[r2SCAN+rVV10] Cs4PbSBr4 [Pmm2]: magnetic moment = 0.00 μB per atom
[r2SCAN+rVV10] SmBi3 [Im-3m] (remark: 4f moments left out): magnetic moment = 0.00 μB per atom